Sc5AgSe6S2 (space group R3m) by SCAN0 (remark: doubtful: it includes the strain energy of another functional's geometry) => ΔE<sub>mix</sub> vs. F-43m Sc<sub>5</sub>AgS<sub>8</sub> and F-43m Sc<sub>5</sub>AgSe<sub>8</sub> 3.689 meV/atom